First-principles data

nickel (Fm-3m), I–vacancy complex, FM, equilibrium vacancies, p(HI) = p(H2) = 1 bar, compound formation neglected by PBEsol on rescaled RPBE geometries (remark: not checked against measurements) => log₁₀ solubility of I (I/host atomic ratio) at 100 °C -32.9, log₁₀ solubility of I (I/host atomic ratio) at 400 °C -20.5, log₁₀ solubility of I (I/host atomic ratio) at 800 °C -14.7
OsAl (Pm-3m), I at an interstitial site, I on the Al site with the host atom pushed off it, p(I2) = 1 bar, assuming no compound formation by PBEsol on rescaled r2SCAN geometries (remark: not checked against measurements; the lowest interstitial has a host atom off its site, which may take a high barrier to reach; the small cell strains the interstitial, raising its energy) => log₁₀ solubility of I (I/host atomic ratio) at 100 °C -135.4, log₁₀ solubility of I (I/host atomic ratio) at 400 °C -77.0, log₁₀ solubility of I (I/host atomic ratio) at 800 °C -49.9